According to r²SCAN, Pb6CdSnSe8 in P2/m (-1% uniaxial strain along [100]) has a strain-induced change in total energy of 0.524 meV per atom and a uniaxial normal stress (compression negative) of -0.556 GPa.
According to CHGNet 0.3.0 (machine-learned potential), UAl2 in Fd-3m (+3% uniaxial strain along [001]) has a strain-induced change in total energy of 1.523 meV per atom and a uniaxial normal stress (compression negative) of 0.988 GPa.
According to GGA-PBEsol, intermetallic Co₅Al₄ in I4/mmm (-1.5% (001) biaxial strain) has a strain-induced change in total energy of 4.365 meV per atom and an average in-plane normal stress (+ tensile, − compressive) of -3.678 GPa.
At the r²SCAN level, LaTaO4 in Cmc21 (+1.5% uniaxial strain along [100]) shows a strain-induced change in total energy of 2.992 meV per atom and a uniaxial normal stress (compression negative) of 4.758 GPa.
At the rigid-ion Morse (force field) level, ordered Mg₀.₂₅Zn₀.₇₅O in Pmc2₁ (+3% shear, axes [010] and [001]) shows a strain-induced change in total energy of 1.386 meV per atom and a shear stress τ of 1.262 GPa.
At the r2SCAN+D3(BJ) level, alpha-Bi₂Se₃ (+3% [11̄00] uniaxial strain, lateral dimensions fixed) shows a strain-induced change in total energy of 6.541 meV per atom and a uniaxial normal stress (compression negative) of 2.399 GPa.
At the PET-OMat-S (machine-learned potential) level, MnFe4Pt3Pd4 in Pmmm (+4.5% shear strain between [100] and [010]) (remark: not the ground state) shows a strain-induced change in total energy of 9.267 meV per atom and a shear stress τ of 4.612 GPa.
At the PET-MAD-S 1.6 (machine-learned potential) level, a 2D form of ordered GeSe₀.₅Te₀.₅ (uniaxial Δa/a0 = +3%, with a the shortest lattice vector) (remark: doubtful: it relaxed to a cell whose proportions differ from the given one's by over 8%) shows a strain-induced change in total energy of 4.095 meV per atom and an in-plane uniaxial stress (+ tensile, − compressive) of 0.847 N/m.